r2SCAN on HSE06 geometries gives Zr on Hf's site next to a vacancy of O in HfO2 (space group Pca21) (charge +1, spin 1/2, on the O site with 3 Hf at a mean 2.10 Å, about C1 symmetry, nucleus: O with 3 Hf at 2.05 to 2.14 Å, 3.2 Å from the atom with the most spin) (remark: the electron may be partly the host's own) a ¹⁷O NQCC of 1.22 MHz and an atomic spin population (Voronoi partitioning) of 0.047 electrons.

r2SCAN on HSE06 geometries predicts that Ni_Al in corundum (aluminium oxide) (charge -2, spin 1/2, about C1 symmetry, nucleus: O with 3 Al at 1.77 to 1.87 Å and 1 Ni at 2.00 Å, 2.0 Å from the atom with the most spin) has a ¹⁷O NQCC of 2.09 MHz and an atomic spin population (Voronoi partitioning) of 0.005 electrons.